DFT results

formula & symmetry & functional & remark & mixing enthalpy with respect to P21/c SiS$_2$ and P21/c GeS$_2$ [meV atom⁻¹] \\
\hline
monoclinic ordered Si$_{0.5}$Ge$_{0.5}$S$_2$ & P2$_1$ & PBEsol+D3(BJ) & doubtful: it includes the strain energy of another functional's geometry & 0.258 \\